Computed values

Formula  Symmetry  Case  Functional  Lowest zone-centre optic mode frequency (negative when imaginary) [cm-1]
InN  F-43m, no. 216  -4.5% biaxial strain in the (110) plane  PBEsol  473.2
TiIrCoGe  I-4m2  -1% uniaxial strain along [001]  PBEsol  116.6